First-principles data

formula  symmetry  theory  remark  energy of formation [eV per atom]
monoclinic RbInSeS  P2/m, #10  LDA  doubtful: it includes the strain energy of another functional's geometry  -0.91
zircon-type yttrium orthovanadate  -  WC  -  -3.10
cubic NbMnCoGa  F-43m, #216  MACE-MPA-0 (machine-learned potential)  -  -0.24
tetragonal CaYRh2  P4/mmm, #123  r2SCAN+D3(BJ)-ATM  -  -0.65
NbSn2S6  C2/m  PET-MAD-S 1.6 (machine-learned potential)  doubtful: it includes the strain energy of another functional's geometry  -0.70
tetragonal Pu2Rh2In  P4/mbm, #127  MACE-MPA-0 (machine-learned potential)  -  -0.59
Zr2ZnO  Cmcm  optPBE-vdW  -  -1.47
rhombohedral HfZrVS6  R3, #146  LDA  doubtful: it includes the strain energy of another functional's geometry  -1.38